Calculations on SrPtWO6 (P312) (at T = 300 K) with r2SCAN yield a median phonon group velocity (heat-carrying modes, minimum-κ direction) of 1.3 km s⁻¹ and a median lifetime of phonons carrying heat along the worst-conducting direction of 10 ps. With HSE06 + spin-orbit coupling, we obtain for holes in La3(BO3)S3 (P-1) a Seebeck coefficient α for a doping density of 1e+18/cm³ at 900 K of 689 uV/K, a Seebeck coefficient α for a doping density of 1e+19/cm³ at 900 K of 491 uV/K, a Seebeck coefficient α for a doping density of 1e+20/cm³ at 900 K of 297 uV/K and a Seebeck coefficient α for a doping density of 1e+21/cm³ at 900 K of 129 uV/K.